Computed values

compound  space group  system  theory  remark  result  measured
MgRh2Ga  P63/mmc  (10-11) surface  r2SCAN  -  electron work function 4.11 eV  -
rhombohedral Ca$_{3}$Ge$_{2}$  R$\bar{3}$  (10$\bar{1}$0) surface  r2SCAN  -  surface energy per unit area 0.74 J/m²  -
orthorhombic ordered NdBCTe$_{0.5}$Se$_{0.5}$  Aea2  -  r2SCAN+rVV10  -  formation energy from the elements -0.98 eV per atom  -
orthorhombic Li$_{3}$I$_{2}$Br  Cmc2$_{1}$  -  HSE06  -  theoretical VBM–CBM gap 5.53 eV  -
tetragonal LaIr$_{2}$Ge$_{2}$  P4/nmm  (201) surface  r2SCAN  -  surface energy per unit area 1.43 J/m²  -
CaLaYO4  Pnma  -  r2SCAN  -  ρ 5.36 g cm⁻³; cohesive energy per atom 6.61 eV per atom  -
monoclinic vanadium(V) oxide  C2/m  -  r2SCAN+rVV10  -  incompressibility 59 GPa  V2O5 (Pmmn): bulk modulus 50 GPa
hexagonal BaSiC$_{3}$  P6$_{3}$/mmc  -  r2SCAN  -  magnetic moment 0.00 μB per atom  -
monoclinic Dy$_{4}$Mg$_{7}$Ge$_{6}$  C2/m  (001) surface  r2SCAN  -  surface energy per unit area 1.04 J/m²  -
tetragonal KAlSiO$_{4}$  I$\bar{4}$  -  r2SCAN  -  stabilisation energy of the self-trapped hole relative to the delocalised hole 0.80 eV; energy of the self-trapped hole level above the valence band maximum 2.08 eV; depth of the self-trapped hole level on O 2.08 eV  -
orthorhombic ScCoC$_{2}$  Amm2  -  r2SCAN  -  formation energy from the elements -0.35 eV per atom  -
trigonal Sc$_{4}$Zr$_{9}$S$_{24}$  P$\bar{3}$1m  (0001) surface  r2SCAN+rVV10  -  surface energy per unit area 0.31 J/m²  -
orthorhombic Ta$_{8}$AsS  Pmma  non-spin-polarized  r2SCAN  -  ρ 14.39 g cm⁻³; cohesive energy per atom 7.28 eV per atom; DOS at E$_{F}$ 0.665 per eV per atom  -
triclinic Ni$_{5}$OF$_{8}$  P$\bar{1}$  -  r2SCAN+U  -  maximum local magnetic moment 1.75 μB; magnetic polarization J 0.00 T; E(lowest non-FM order) − E(FM) -17 meV per magnetic atom  -
hexagonal dimolybdenum nitride  P6$_{3}$/mmc  -  r2SCAN  -  formation energy from the elements -0.34 eV per atom  Mo2N (phase not stated): formation enthalpy -19.5 kcal/mol (298.15 K, combustion calorimetry)
Mg24CrV5O30  P1  -  r2SCAN+U  -  energy relative to competing phases 29 meV per atom  -
rhombohedral Li$_{6}$YSb$_{3}$  R$\bar{3}$m  -  r2SCAN  -  ρ 4.16 g cm⁻³; energy relative to competing phases 6 meV per atom; cohesive energy per atom 3.00 eV per atom  -
tetragonal CaPd$_{6}$Ag  P4/mmm  (101) surface  r2SCAN+rVV10  -  electron work function 4.32 eV  -
orthorhombic Ca$_{2}$MgIr$_{2}$  Immm  -  r2SCAN  -  incompressibility 81 GPa  -
rhombohedral CuBe$_{3}$AlO$_{5}$  R3m  -  PBEsol  -  formation energy from the elements -2.53 eV per atom  -
spinel ZnCo$_{2}$S$_{4}$  -  -  r2SCAN  -  ρ 4.70 g cm⁻³; energy relative to competing phases 5 meV per atom; cohesive energy per atom 3.89 eV per atom  -
orthorhombic Cs$_{4}$CaIn$_{2}$As$_{4}$  Pccm  -  r2SCAN  -  ρ 4.24 g cm⁻³; energy relative to competing phases 11 meV per atom; cohesive energy per atom 2.64 eV per atom  -
triclinic Sr$_{2}$CoMnSi$_{2}$O$_{10}$  P$\bar{1}$  -  HSE06  -  theoretical VBM–CBM gap 1.87 eV  -
monoclinic CaSmHf$_{8}$C$_{3}$N$_{7}$  P2/m  -  r2SCAN  -  atomic volume 12.5 Å³/atom  -
tetragonal SrZn$_{2}$Ga$_{2}$N$_{4}$  P4/m  -  r2SCAN  -  atomic volume 12.5 Å³/atom  -
trigonal Cs$_{3}$FeMo$_{2}$(SO$_{4}$)$_{6}$  P$\bar{3}$  -  r2SCAN+U  -  atomic volume 15.8 Å³/atom  -
Mg3Sn3Sb2I12  P3m1  (11-20) surface  r2SCAN+rVV10  -  surface energy per unit area 0.29 J/m²  -
orthorhombic P$_{3}$N$_{3}$F$_{6}$  Pnma  -  r2SCAN+rVV10  -  incompressibility 14 GPa  -
tetragonal Pd$_{13}$Be$_{11}$Ga$_{2}$  P4/mmm  (001) surface  RPBE  -  adsorption energy of atomic carbon at the GGA-RPBE level 4.01 eV; ΔE$_{ads}$(CH$_{3}$) at the RPBE level 0.26 eV; RPBE ΔΔE_ads (C − CH$_{3}$) 3.75 eV  -
monoclinic Se$_{3}$S  C2  -  r2SCAN+rVV10  -  formation energy from the elements 0.02 eV per atom  -
hexagonal LaNi$_{4}$B  P6/mmm  (11$\bar{2}$2) surface, non-spin-polarized  r2SCAN  -  electron work function 3.51 eV  -
triclinic Li$_{4}$Cr$_{5}$F$_{30}$  P$\bar{1}$  -  r2SCAN+U+rVV10  the magnetic order is undecided  magnetic moment 0.10 μB per atom  -